RPBE run on one adsorbed Rh atom at a B-type step (triangular microfacet) of Rh(111) with an alternating Rh–In step edge (remark: the adatom is metastable, as it's lower once it enters or rearranges the surface; the added element's arrangement is assumed) finished: energy at the step's foot relative to the terrace = -0.752 eV
RPBE run on single Ru adatom at a type-A step edge (square microfacet) of Ru(0001) with every third edge atom replaced by Bi (remark: the adatom is metastable, as it's lower once it enters or rearranges the surface; functionals disagree on its spin; the added element's arrangement is assumed) finished: energy at the step's foot relative to the terrace = -1.020 eV
PBEsol run on Ir/Ir(111), single adatom at an A-type step with alternating Ir and Al edge atoms (remark: the adatom is metastable, as it's lower once it enters or rearranges the surface; the added element's arrangement is assumed) finished: energy at the step's foot relative to the terrace = -1.784 eV
PBEsol run on a single Cu adatom at an A step (with a square microfacet), with Co in every second site of its edge, of Cu(111) (remark: the added element's arrangement is assumed) finished: energy at the step's foot relative to the terrace = -0.776 eV
PBEsol run on Au/Mo(110), single adatom at a close-packed step finished: energy at the step's foot relative to the terrace = -0.490 eV
PBEsol run on a single W adatom at a close-packed step of W(110) finished: energy at the step's foot relative to the terrace = -0.618 eV
r²SCAN+rVV10 run on Al monomer at an A step, the kind with square microfacets, on Al(111) finished: energy at the step's foot relative to the terrace = -0.827 eV
PBEsol run on a single Mo adatom at a B step (with a triangular microfacet) of Au(111) (remark: the adatom is metastable, as it's lower once it enters or rearranges the surface) finished: energy at the step's foot relative to the terrace = -1.063 eV